Simulation summary

## rhombohedral ordered InTe0.5Se0.5 in R3m, No. 160, 2D form, 3L
PBEsol+D3(BJ) results
remark: doubtful
ionisation energy: 4.8 eV

## hexagonal NbWSe4 in P-6m2, No. 187, neutral Vac_Nb center, 24-atom host supercell, chemical potentials taken from the elemental phases
optB88-vdW results
remark: doubtful: it includes the strain energy of another functional's geometry
defect formation energy: 3.9 eV